{"compound": "alpha-ZrNCl", "space_group": "Pmmn", "system": "sheet, 1 layer", "method": "HSE06+D3(BJ)", "CBM depth below vacuum [eV]": 4.25}
{"compound": "WPt2", "space_group": "Immm", "system": "In substituting for W, 1 in 9", "method": "r2SCAN meta-GGA", "electronic density of states near the Fermi level (within about 0.4 eV) [states/eV per atom]": 0.494}
{"compound": "(110)-oriented Heusler Zr2TiAl surface", "system": "9.5 Å film", "method": "EAM (force field)", "E_surf [J/m^2]": 1.23}
{"compound": "Zr6Co4AgAu", "space_group": "I4/mmm, tetragonal", "method": "r2SCAN meta-GGA", "ρ [g/cm³]": 8.770, "average nearest-neighbor distance [Å]": 2.753, "lattice parameter a [Å]": 4.466, "unit-cell parameter c [Å]": 20.66, "average distance from Au to its 12 nearest neighbors [Å]": 3.059, "average distance from Ag to its 12 nearest neighbors [Å]": 3.059}
{"compound": "VWCr2", "space_group": "Fm-3m, cubic", "system": "neutral Cr vacancy defect (Va_Cr), 32-atom cell", "method": "r2SCAN meta-GGA", "average nearest-neighbor outward relaxation at the defect site [Å]": -0.046, "maximum displacement of a host atom from its unrelaxed position [Å]": 0.060}
{"compound": "Y5PdCu4", "space_group": "P4/mmm", "system": "(110) surface, 9.7 Å film", "method": "r2SCAN meta-GGA", "electronic density of states near the Fermi level (within about 0.2 eV) [states/eV per atom]": 0.800}
{"compound": "(11-20)-oriented BaHfAu2Ga2 surface", "space_group": "P-6m2, hexagonal", "system": "6.7 Å film", "method": "WC", "remark": "doubtful: it includes the strain energy of another functional's geometry", "E_surf [J/m^2]": 1.35}
{"compound": "V2O5", "space_group": "P21/c", "system": "sheet, 2 layers", "observed": "V2O5 (Pmmn): electron affinity 6.46 eV", "method": "DFT-LDA", "CBM depth below vacuum [eV]": 6.65}
{"compound": "CaPS3", "space_group": "P21/c, monoclinic", "method": "SOGGA", "calculated max. energy gap near EF [eV]": 3.102, "calculated gap between the highest occupied and lowest unoccupied levels [eV]": 3.102}
{"compound": "MgSc2Se4", "space_group": "P-42m, tetragonal", "method": "SevenNet-0 (machine-learned potential)", "V/N [Å^3/atom]": 29.8}
{"compound": "Ni3Ge4", "space_group": "C2/m, monoclinic", "method": "DFT (PBEsol)", "electronic density of states near the Fermi level (within about 0.2 eV) [states/eV per atom]": 0.390, "arithmetic mean of the Voigt and Reuss shear moduli [GPa]": 60.77, "VRH-averaged elastic modulus E [GPa]": 160.0, "Voigt-Reuss-Hill Poisson ratio ν_VRH": 0.317, "isotropic aggregate VP [km/s]": 5.327, "polycrystalline transverse sound velocity [km/s]": 2.760}
{"compound": "(010)-oriented KGeF2Cl surface", "space_group": "P21/m, monoclinic", "system": "5.9 Å film", "method": "HSE06 hybrid DFT", "calculated energy band gap [eV]": 5.13}
{"compound": "PdPtSe2O6", "space_group": "P-1, triclinic", "method": "r²SCAN+rVV10", "V/N [Å^3/atom]": 14.9}
{"compound": "Ga3As2Sb", "space_group": "R3, rhombohedral", "system": "neutral Ga on the As site (Ga_As) (site 1 of 2), 24-atom cell", "method": "r2SCAN meta-GGA", "average nearest-neighbor outward relaxation at the defect site [Å]": -0.031, "maximum displacement of a host atom from its unrelaxed position [Å]": 0.205}
{"compound": "FrNbOBr4", "space_group": "C2", "system": "neutral Fr vacancy, 35-atom cell", "method": "optPBE-vdW", "M_tot per cell [Bohr magnetons]": 1.002, "largest local spin magnetic moment μ_spin [Bohr magnetons]": 0.362}
{"compound": "IrNi5", "space_group": "C2/m", "method": "MACE-MPA-0 (machine-learned potential)", "incompressibility [GPa]": 235}
{"compound": "SnGe13C2", "space_group": "Cm, monoclinic", "system": "neutral Ge vacancy defect (Vac_Ge) (site 13 of 13), 48-atom cell", "method": "r2SCAN meta-GGA", "maximum displacement of a host atom from its unrelaxed position [Å]": 2.291}
{"compound": "Pt8CuAg3", "space_group": "P-4m2, tetragonal", "method": "DFT (PBEsol)", "highest phonon frequency at q = 0 for the cell used in the calculation [cm⁻¹]": 285.0}
{"compound": "SrHI", "space_group": "P4/nmm", "system": "sheet, 1 layer", "method": "HISS", "CBM depth below vacuum [eV]": 2.15}
{"compound": "CdHgS2", "space_group": "Cmmm", "method": "TM", "V/N [Å^3/atom]": 26.8}
{"compound": "Sc4Ga2AlBN8", "space_group": "P1, triclinic", "method": "PET-MAD-S 1.6 (machine-learned potential)", "incompressibility [GPa]": 121}
{"compound": "Fe4Pt3Ni7", "space_group": "P4/mmm", "method": "optB86b-vdW", "electronic density of states near the Fermi level (within about 0.4 eV) [states/eV per atom]": 1.151, "spin polarization near the Fermi level [%]": -40.50, "largest local spin magnetic moment μ_spin [Bohr magnetons]": 2.651}
{"compound": "CsNaGeF6", "space_group": "C2, monoclinic", "method": "DD-r²SCANH", "threshold energy for strong absorption (10 per micrometer) [eV]": 13.22, "589 nm reflectivity [%]": 1.537, "refractive index at a wavelength of 589 nm": 1.283, "absorption index k at 589 nm": 0.000, "refractive index at a wavelength of 193 nm": 1.309, "absorption index k at 193 nm": 0.000}
{"compound": "Pd3In", "space_group": "Pm-3m, cubic", "method": "r2SCAN meta-GGA", "electronic density of states near the Fermi level (within about 0.4 eV) [states/eV per atom]": 0.728, "arithmetic mean of the Voigt and Reuss shear moduli [GPa]": 40.38, "VRH-averaged elastic modulus E [GPa]": 111.8, "c11 [GPa]": 185.3, "c12 [GPa]": 149.9, "c44 [GPa]": 69.37}
{"compound": "LiCNS", "space_group": "Pnma", "system": "Te substituting for S, 1 in 16", "method": "r²SCAN+SOC", "remark": "doubtful: it includes the strain energy of another functional's geometry", "substitution energy [eV]": 1.52}
{"compound": "TiV5Pd3", "space_group": "Fmm2, orthorhombic", "method": "MACE-MPA-0 (machine-learned potential)", "remark": "doubtful: it relaxed to a cell whose proportions differ from the given one's by over 8%", "incompressibility [GPa]": 146}
{"compound": "VW2TaS8", "space_group": "P3m1", "system": "neutral O interstitial, 36-atom cell", "method": "HSE06+D3(BJ)", "electronic density of states near the Fermi level (within about 0.4 eV) [states/eV per atom]": 0.096, "spin polarization near the Fermi level [%]": -12.46, "M_tot per cell [Bohr magnetons]": 5.716, "largest local spin magnetic moment μ_spin [Bohr magnetons]": 1.175}
{"compound": "MgZn2SSe2", "space_group": "Imm2, orthorhombic", "method": "DD-r²SCANH", "calculated max. energy gap near EF [eV]": 3.489, "calculated gap between the highest occupied and lowest unoccupied levels [eV]": 3.489}
{"compound": "Sr2FeO3F", "space_group": "I4mm", "system": "neutral Sr vacancy (next to 4 F and 5 O), 28-atom cell, from the pure elements", "method": "r²SCAN+rVV10", "remark": "doubtful: it includes the strain energy of another functional's geometry", "defect formation enthalpy ΔHf [eV]": 7.14}
{"compound": "LaY2Cu2Al7", "space_group": "C2/m, monoclinic", "method": "r²SCAN+SOC", "electronic density of states near the Fermi level (within about 0.4 eV) [states/eV per atom]": 0.377}
{"compound": "Lu2SbPO8", "space_group": "P-42m, tetragonal", "method": "MACE-MPA-0 (machine-learned potential)", "formation energy from the elements [eV per atom]": -2.75}
{"compound": "AgTlO2", "space_group": "R-3m", "method": "r2SCAN meta-GGA", "V/N [Å^3/atom]": 16.3}